Computed values

According to HSE, GaAl₆BN₈ (F4̄3m) has a calculated widest gap near the Fermi level of 4.505 eV and a calculated gap between filled and empty levels of 4.505 eV. At the SCAN level, the point defect Al_{Nb} (q = 0) in MgNbRuAl (F4̄3m) (32-atom simulation cell) (remark: doubtful: the moment doesn't fit the electron count, so bands are partly filled on this k-mesh) shows a calculated widest gap near the Fermi level of 0.362 eV and a calculated gap between filled and empty levels of 0.000 eV.